Calculated properties

crystal  case  functional  remark  result
pristine Ag(111)  ordered monolayer of the thiol C11H22S (R-SH → RS* + ½ H2, R = undec-10-enyl), coverage 3.97 molecules nm⁻², 2 per surface cell  rev-vdW-DF2  not checked against measurements  bare-surface work function Φ0 4.80 eV
InGaZnO4 (R3m) with Hf on 4% of the In sites (4.9×10²⁰ cm⁻³)  crystal with Ga and Zn in separate layers, periodic array of neutral dopants, at the undoped r2SCAN lattice, site symmetry 3m, no spin-orbit coupling  TASK on r²SCAN geometries  not checked against measurements; another form is close in energy, and other methods may prefer it  rigid-band Fermi level above the CBM of the pristine host at the same electron density 0.714 eV; electronic density of states at EF from the undoped band structure, rigidly filled with the same number of conduction electrons 1.2e+21 per eV per cm³